La5Ag4Cd (P4/mmm); HSE06; density of states N(E) averaged over approximately EF ± 0.2 eV: 0.598 states/eV per atom
Au2CuPbTe4 (I-42m); optB88-vdW; density of states N(E) averaged over approximately EF ± 0.2 eV: 0.513 states/eV per atom
ZrPd2Cu (No. 139); r²SCAN; density of states N(E) averaged over approximately EF ± 0.2 eV: 0.386 states/eV per atom; average vF: 5.293 10⁵ m/s
ordered Zr0.75Ti0.25As (No. 156); PBEsol; density of states N(E) averaged over approximately EF ± 0.2 eV: 0.335 states/eV per atom
W2B (tungsten hemiboride) (No. 140), at 9 gigapascals; HISS+SOC; density of states N(E) averaged over approximately EF ± 0.2 eV: 0.374 states/eV per atom
1T-NbS2 (P-3m1), at 2 GPa; rev-vdW-DF2; density of states N(E) averaged over approximately EF ± 0.2 eV: 0.565 states/eV per atom; average vF: 4.685 10⁵ m/s
PdS (P63/mmc); HSE06; density of states N(E) averaged over approximately EF ± 0.2 eV: 0.350 states/eV per atom
Sc2C (discandium carbide) (No. 164); r²SCAN; density of states N(E) averaged over approximately EF ± 0.2 eV: 0.771 states/eV per atom; average vF: 2.211 10⁵ m/s; C11: 194.7 GPa; C12: 61.48 GPa; C13: 14.75 GPa; C33: 153.8 GPa
PtSeTe (No. 186); r²SCAN; density of states N(E) averaged over approximately EF ± 0.2 eV: 0.548 states/eV per atom
PtAuO2 (P2/m); r²SCAN; density of states N(E) averaged over approximately EF ± 0.2 eV: 0.343 states/eV per atom
HfPd2Cu (No. 59); PBEsol; density of states N(E) averaged over approximately EF ± 0.2 eV: 0.400 states/eV per atom; energy relative to the I4/mmm phase: 15.64 meV per atom
Mo5Al2C2N (No. 166), constrained to the Ti5Al2C2N lattice; PBEsol; density of states N(E) averaged over approximately EF ± 0.2 eV: 0.744 states/eV per atom
PtZn7Ni (No. 42); WC; density of states N(E) averaged over approximately EF ± 0.2 eV: 0.313 states/eV per atom
NiCu4Ag4 (No. 139); SOGGA11; density of states N(E) averaged over approximately EF ± 0.2 eV: 0.359 states/eV per atom
LaYZn2Ga2 (No. 164); optB88-vdW; density of states N(E) averaged over approximately EF ± 0.2 eV: 0.524 states/eV per atom
Pt2Al3 (No. 164); r²SCAN; density of states N(E) averaged over approximately EF ± 0.2 eV: 0.165 states/eV per atom
CsCl-type AgLa; r2SCAN+SOC (remark: doubtful: the average over energy may be far from the value at the Fermi level itself, and can even change the other way); density of states N(E) averaged over approximately EF ± 0.2 eV: 0.839 states/eV per atom
MgTaCo2 (No. 225); HSEsol; density of states N(E) averaged over approximately EF ± 0.2 eV: 0.387 states/eV per atom; spin polarization P close to the Fermi level: 19.02 %; largest single-site spin moment (m_max): 1.201 μB
Sr2NiAg (No. 194); r2SCAN+rVV10; density of states N(E) averaged over approximately EF ± 0.2 eV: 0.732 states/eV per atom
FeCo3Si2 (No. 12), at 7.5 gigapascals; HSE12s; density of states N(E) averaged over approximately EF ± 0.2 eV: 0.088 states/eV per atom; spin polarization P close to the Fermi level: 97.33 %; largest single-site spin moment (m_max): 3.414 μB
PbHg2Te3 (No. 164), at 3 gigapascals; PBEsol+D3(BJ); density of states N(E) averaged over approximately EF ± 0.2 eV: 0.318 states/eV per atom
EuCuSCl (P4/nmm); PBEsol; density of states N(E) averaged over approximately EF ± 0.2 eV: 2.243 states/eV per atom; spin polarization P close to the Fermi level: 98.66 %; largest single-site spin moment (m_max): 6.601 μB
Ir3Co4Rh (No. 99); optPBE-vdW; density of states N(E) averaged over approximately EF ± 0.2 eV: 1.348 states/eV per atom; spin polarization P close to the Fermi level: -15.62 %; largest single-site spin moment (m_max): 1.710 μB
Li8Cu (No. 12); WC; density of states N(E) averaged over approximately EF ± 0.2 eV: 0.430 states/eV per atom